Calculated properties

DFT-r2SCAN gives OSb₃Te₃ in P6₃/m a formation energy of -0.30 eV per atom.
rSCAN gives AlCuLa in P6̄m2 a formation energy of -0.33 eV per atom.
MACE-MPA-0 (machine-learned potential) gives B₂O₆SrTl in R3̄ a formation energy of -2.15 eV per atom.
SevenNet-l3i5 (machine-learned potential) predicts that CoFe₂Pt₈ in C2/m (remark: doubtful: it relaxed to a cell whose proportions differ from the given one's by over 8%) has a formation energy of -0.12 eV per atom.
SevenNet-l3i5+D3(BJ) (machine-learned potential) gives B₃Ca₅FO₉ in Cm a formation energy of -3.09 eV per atom.
r2SCAN+rVV10 predicts that Ca4Hf3TiO11 in Pm (remark: doubtful: it includes the strain energy of another functional's geometry) has a formation energy of -3.46 eV per atom.
mBEEF predicts that Al₃CuNiPtZr₃ in P6̄ has a formation energy of -0.83 eV per atom.
r2SCAN+rVV10 predicts that AlCd₃Pt₄ in I4/mmm has a formation energy of -0.55 eV per atom.